CsSbTe (P2<sub>1</sub>/m) by r2SCAN+rVV10 -> density 4.68 g cm⁻³, E<sub>compound</sub> − E<sub>competing</sub> phases 77 meV atom⁻¹, cohesion energy 2.71 eV per atom
SrRh<sub>6</sub>SiSb<sub>3</sub> (P-6m2) by r²SCAN -> V/N 17.4 Å³ per atom
ZrSn<sub>2</sub>S<sub>6</sub> (C2/m) by derived from perturbation theory for the dielectric response (r2SCAN) -> maximum principal refractive index n<sub>max</sub> 2.93, maximum principal-axis Born charge Z* for Zr 7.39 e
Ca4AuIn3 (Im-3m) by PBEsol -> density 5.58 g cm⁻³, DOS at E<sub>F</sub> 0.44 per eV per atom
KMgScTe<sub>3</sub> (Cmcm) by r²SCAN -> net magnetic moment μ 0.00 Bohr magnetons per atom
SrCuScS<sub>3</sub> (Cmcm) by r²SCAN (remark: without LO-TO splitting) -> highest-frequency Γ mode without LO–TO splitting 318 cm⁻¹
RbHS (R3m) by r²SCAN -> density 2.47 g cm⁻³, E<sub>compound</sub> − E<sub>competing</sub> phases -148 meV atom⁻¹, cohesion energy 2.92 eV per atom
Si<sub>4</sub>CH<sub>3</sub>Br (P3) by HSE06+D3 -> calculated VBM–CBM gap 1.73 eV
Cu<sub>3</sub>VO<sub>4</sub> (I-42m) by r²SCAN -> density 5.53 g cm⁻³, cohesion energy 4.81 eV per atom
LuRu<sub>2</sub>Sb (Fm-3m) by r²SCAN -> V/N 16.9 Å³ per atom
Lu<sub>2</sub>Ni<sub>2</sub>I (P6<sub>3</sub>/mmc) by r2SCAN+rVV10, from the Fermi surface -> direction-averaged plasma frequency 2.27 eV
TlGaO2 (Ima2) by r²SCAN -> net magnetic moment μ 0.00 Bohr magnetons per atom